First-principles data

* monoclinic ZrO2, Ta_Zr–Sr_Zr center, charge 0, spin 1/2, about C1 symmetry, nucleus: Zr with 7 O at 2.03 to 2.47 Å, 2.04 Å from the atom with the most spin: DD-PBE0 on HSE06 geometries (remark: this charge is never the stable one) ⁹¹Zr nuclear quadrupole coupling constant (NQCC) 29.8 MHz, spin-up minus spin-down electron count in the atom's Voronoi cell -0.016 electrons